{"formula": "trigonal HgCd2S3", "sg": "P3m1, No. 156", "case": "under biaxial strain of -1% in the (0001) plane", "xc": "PBEsol0", "calculated minimum direct band gap [eV]": 1.895}
{"formula": "cubic K3PBr6", "sg": "Fm-3m, No. 225", "case": "at a pressure of 1 GPa", "xc": "HSE06", "calculated minimum direct band gap [eV]": 3.318}
{"formula": "In2GaAl2P5", "sg": "R3m", "xc": "PBEsol+D3", "calculated minimum direct band gap [eV]": 1.146}
{"formula": "AlCl3", "sg": "C2/m", "xc": "LDA (VWN)", "calculated minimum direct band gap [eV]": 4.964}